full-Heusler SnHfRu2 was studied in r²SCANh, where its calculated minimum direct band gap equals 0.38 eV.
Within PBE0, RbTiO5As [Pna21] is found to have a calculated minimum direct band gap of 5.79 eV.
Within DFT-r2SCAN, Co3V [P63/mmc] is found to have an energy required to separate the solid into free neutral atoms of 4.76 eV per atom.
Within PBE+D3, Bi3O4Cl [C2/c] is found to have an enthalpy of formation of -1.31 eV per atom.